crystal	symmetry	functional	result
intermetallic LaCo3Pd2	Cmmm, no. 65	PBEsol+DMFT	computed energy gap 0.0 eV
ordered Cd0.6Hg0.4Se	R3m, no. 160	r²SCAN+rVV10	enthalpy of formation -0.5 eV per atom